DFT results

orthorhombic Sr$_2$PdO$_3$(001) slab (space group Immm), 12.7-Å-thick slab / HSE06@PBE / electron affinity (EA) 2.06 eV
orthorhombic Ta$_2$WMoS$_8$ (space group Imm2), O incorporated on the S sublattice (site 3 of 4), 1 out of 16 / rVV10 / energy of substitution -2.02 eV
Heusler LiNi$_2$Ge, Au incorporated on the Ni sublattice, 1 out of 16 / hybrid DFT (HSE06) / DOS near E$_F$ (about ±0.4 eV) 0.427 states/eV per atom
aluminum chloride, Pb incorporated on the Al sublattice in a sheet, 1 out of 8 / PET-OMat-S+D3(BJ) (machine-learned potential) / energy of substitution 3.27 eV
orthorhombic CdHgTe$_2$(001) slab (space group Pnma), 6.0-Å-thick slab / HSE12s / E$_{vac}$ − E$_{VBM}$ 4.98 eV
hexagonal Zn$_7$Al (space group P$\bar{6}$m2), In incorporated on the Zn sublattice (site 3 of 3), 1 out of 21 / r²SCAN+SOC / DOS near E$_F$ (about ±0.4 eV) 0.243 states/eV per atom
Cd3Hg5Be2S2Te8 (space group Pm) / r²SCAN+SOC (remark: doubtful: it includes the strain energy of another functional's geometry) / ΔH$_{mix}$ relative to Cd$_4$BeSTe$_4$ (R3m) and Hg$_4$BeSTe$_4$ (R3m) -2.404 meV atom⁻¹
monoclinic CdC$_4$N$_2$H$_4$Cl$_2$ (space group C2/m), Te incorporated on the Cl sublattice, 1 out of 4 / DFT (PBEsol) / energy of substitution 3.07 eV
tetragonal Nb$_5$Mo$_4$Ru(110) slab (space group P4/mmm), 6.8-Å-thick slab / SevenNet-l3i5 (machine-learned potential) / E$_{surf}$ 2.12 J/m²
orthorhombic PZT 50/50 (space group Pmm2), F incorporated on the O sublattice (next to 2 Ti), doped with 8.33% fluorine / DFT (r2SCAN) (remark: doubtful: the cells may differ in a second way, such as a distortion that only some of them made, so their differences needn't come from the stated change) / average distance from the impurity site to the 2 nearest atoms 2.294 Å
rhombohedral Hg$_3$Zn$_2$Te$_5$(11$\bar{2}$0) slab (space group R3m), 6.7-Å-thick slab / hybrid DFT (HSE06) / E$_{vac}$ − E$_{VBM}$ 5.50 eV
tetragonal Pb$_4$SnSSe$_4$(100) slab (space group I4/m), 9.5-Å-thick slab / LAK (remark: doubtful: it includes the strain energy of another functional's geometry) / E$_{surf}$ 0.25 J/m²